With r²SCAN, we obtain for Zr3AsSe3 in P6_3/m a density of 5.36 g/cm³, an energy relative to competing phases of 36 meV/atom, an atomization energy per atom of 5.41 eV atom⁻¹ and a density of states at the Fermi level of 0.62 per eV per atom.
With r²SCAN, we obtain for Na6ZnO4 in P6_3mc a density of 3.11 g/cm³, an energy relative to competing phases of -7 meV/atom and an atomization energy per atom of 3.22 eV atom⁻¹.
With r²SCAN, we obtain for Tc2OsC in P-6m2 a density of 13.82 g/cm³, an energy relative to competing phases of 14 meV/atom, an atomization energy per atom of 7.13 eV atom⁻¹ and a density of states at the Fermi level of 0.45 per eV per atom.
Calculations on Ti2O3F2·4H2O in C2/m with r2SCAN+rVV10 yield a density of 2.33 g/cm³ and an atomization energy per atom of 4.58 eV atom⁻¹.
Calculations on Li2AuP in P6_3/mmc with r²SCAN yield a density of 6.57 g/cm³, an energy relative to competing phases of 16 meV/atom, an atomization energy per atom of 3.14 eV atom⁻¹ and a density of states at the Fermi level of 0.07 per eV per atom.
Calculations on TlLaO2 in Fd-3m with r²SCAN yield a density of 8.18 g/cm³, an energy relative to competing phases of 131 meV/atom and an atomization energy per atom of 5.34 eV atom⁻¹.
Calculations on P2O3S2 in R3 with r²SCAN yield a density of 2.40 g/cm³, an energy relative to competing phases of 35 meV/atom and an atomization energy per atom of 4.35 eV atom⁻¹.
With r²SCAN, we obtain for SrAl2H2 in P-3m1 a density of 2.83 g/cm³, an energy relative to competing phases of 30 meV/atom, an atomization energy per atom of 3.10 eV atom⁻¹ and a density of states at the Fermi level of 0.05 per eV per atom.
Calculations on CaOsCdH6 in F-43m with r2SCAN+D3 yield a density of 6.79 g/cm³ and an energy relative to competing phases of -21 meV/atom.
With r2SCAN+D4, we obtain for HfSeS in P3m1 a density of 6.61 g/cm³ and an energy relative to competing phases of 2 meV/atom.
Calculations on Sb2SiS4F4 in C2 with r2SCAN+rVV10 yield a density of 3.00 g/cm³, an energy relative to competing phases of 55 meV/atom and an atomization energy per atom of 4.02 eV atom⁻¹.
Calculations on KMgC3Sb in P-3m1 with r2SCAN+rVV10 yield a density of 3.18 g/cm³, an energy relative to competing phases of 119 meV/atom, an atomization energy per atom of 5.03 eV atom⁻¹ and a density of states at the Fermi level of 0.27 per eV per atom.
Calculations on LiScB2C2 in P-3m1 with r²SCAN yield a density of 3.23 g/cm³, an energy relative to competing phases of 65 meV/atom, an atomization energy per atom of 6.05 eV atom⁻¹ and a density of states at the Fermi level of 0.17 per eV per atom.
With r2SCAN+rVV10, we obtain for Cs2PdCl2F2 in Cmmm a density of 4.21 g/cm³, an energy relative to competing phases of 2 meV/atom and an atomization energy per atom of 3.54 eV atom⁻¹.
With PBEsol, we obtain for Hf4Al3Pb in Pmm2 a density of 10.63 g/cm³ and a density of states at the Fermi level of 0.44 per eV per atom.
Calculations on Zn4O(BO3)2 in P1 with r²SCAN yield a density of 4.42 g/cm³ and an atomization energy per atom of 4.90 eV atom⁻¹.
Calculations on Ba2PbO3 in Immm with r2SCAN+rVV10 yield a density of 7.43 g/cm³ and an atomization energy per atom of 4.95 eV atom⁻¹.
Calculations on alpha-hafnium nitride bromide with r2SCAN+D4 yield a density of 7.05 g/cm³ and an energy relative to competing phases of 11 meV/atom.
With r²SCAN, we obtain for KNa(NO2)2 in Fddd a density of 2.08 g/cm³, an energy relative to competing phases of 43 meV/atom and an atomization energy per atom of 3.79 eV atom⁻¹.
With r2SCAN+rVV10, we obtain for Cs6HTe2F in Fm-3m a density of 4.56 g/cm³, an energy relative to competing phases of 1 meV/atom and an atomization energy per atom of 2.72 eV atom⁻¹.
Calculations on CaMn2As2 in P63/mmc with r²SCAN yield a density of 4.60 g/cm³, an energy relative to competing phases of 34 meV/atom and an atomization energy per atom of 3.74 eV atom⁻¹.
Calculations on Sc2TeS2 in Immm with r²SCAN yield a density of 3.71 g/cm³, an energy relative to competing phases of 20 meV/atom and an atomization energy per atom of 5.17 eV atom⁻¹.
With r²SCAN, we obtain for Na6SnAs in P321 a density of 2.49 g/cm³, an energy relative to competing phases of 39 meV/atom, an atomization energy per atom of 1.92 eV atom⁻¹ and a density of states at the Fermi level of 0.29 per eV per atom.
With r²SCAN, we obtain for ThSbAs in P4/nmm a density of 8.85 g/cm³, an energy relative to competing phases of -18 meV/atom, an atomization energy per atom of 4.94 eV atom⁻¹ and a density of states at the Fermi level of 0.26 per eV per atom.
With r2SCAN+rVV10, we obtain for Li2SiN2 in I-42d a density of 2.59 g/cm³ and an atomization energy per atom of 4.64 eV atom⁻¹.
Calculations on Na2LiBr3 in P-3m1 with r²SCAN yield a density of 3.32 g/cm³, an energy relative to competing phases of 12 meV/atom and an atomization energy per atom of 3.06 eV atom⁻¹.
Calculations on Rb2BaF4 in I-42d with r²SCAN yield a density of 4.73 g/cm³ and an atomization energy per atom of 4.42 eV atom⁻¹.
With r2SCAN+rVV10, we obtain for cubic K2Sn2O3 a density of 4.26 g/cm³, an energy relative to competing phases of -50 meV/atom and an atomization energy per atom of 4.11 eV atom⁻¹. Experiment gives K2Sn2O3 (rhombohedral, R-3m) a density of 3.98 g/cm³.
Calculations on Li2TiWO6 in R3 with r²SCAN yield a density of 5.41 g/cm³, an energy relative to competing phases of 21 meV/atom and an atomization energy per atom of 5.96 eV atom⁻¹.
With PBEsol, we obtain for tetragonal germanium monophosphide in I4mm a density of 4.92 g/cm³ and a density of states at the Fermi level of 0.20 per eV per atom. In experiments on it, the density is 4.9 g/cm³ (tetragonal high-pressure phase (distorted NaCl), quenched, X-ray density).
With r²SCAN, we obtain for Ba2PdGe3 in P6/mmm a density of 6.10 g/cm³, an energy relative to competing phases of -14 meV/atom, an atomization energy per atom of 4.04 eV atom⁻¹ and a density of states at the Fermi level of 0.52 per eV per atom.
With r2SCAN+rVV10, we obtain for BiThTe in Immm a density of 9.35 g/cm³, an energy relative to competing phases of 26 meV/atom, an atomization energy per atom of 4.87 eV atom⁻¹ and a density of states at the Fermi level of 0.15 per eV per atom.